First-principles data

PBEsol run on ScAg3As2O8 (C2/m), N substituting for O (site 1 of 3), 1 in 16 (remark: doubtful: the moment doesn't fit the electron count, so bands are partly filled on this k-mesh) finished: computed widest gap near the Fermi level = 0.841 eV, computed gap between filled and empty levels = 0.000 eV
HSE06 run on TiCoNi₂Al₂ (Cmmm) (remark: doubtful: it includes the strain energy of another functional's geometry) finished: energy of formation = -0.52 eV per atom
r2SCAN run on Dy₂O₂S (P3̄m1) finished: net moment = 2.00 μB per atom
PBEsol run on HfNbSn₂S₈, isolated sheet finished: work function = 5.72 eV
HLE16 run on Ra₂TeF₂ (I4/mmm), (100) face, d_slab = 8.9 Å finished: computed band gap = 0.99 eV
HSE06 run on WMoGe2, (11-20) film, about 10 Å thick, with C for the outermost Ge finished: computed band gap = 0.00 eV
r2SCAN run on Ag₃InGa₃ (P6₃/mmc), (0001) face, d_slab = 4.7 Å finished: mean distance to the nearest neighbour = 2.745 Å, distance between the film's outermost nuclei = 2.531 Å, shortest distance between two atoms = 2.671 Å
r2SCAN run on half-Heusler TaCoSn (F4̄3m), Al substitutional on Sn, 1 of 8 replaced finished: lattice constant a = 5.901 Å, mean distance from the doped site to its 4 nearest neighbours = 2.511 Å, change in volume per atom = -1.044 %
r2SCAN run on Sr₂In (I4/mmm) finished: density of states within about 0.4 eV of the Fermi level = 0.687 states/eV per atom
HSE06 run on MgZn7SeTe7 (Cm) finished: computed widest gap near the Fermi level = 2.303 eV, computed gap between filled and empty levels = 2.303 eV
HSE06 run on Mg₄Au₂Sn (R3̄m), (101̄1) face, d_slab = 11.9 Å finished: work function = 3.61 eV
SCAN+rVV10 run on BeAs₂ (P2₁/c), neutral As vacancy (site 3 of 4), supercell size: 48 atoms, chemical potential limit: As-rich (remark: doubtful: it includes the strain energy of another functional's geometry) finished: defect formation energy = 2.88 eV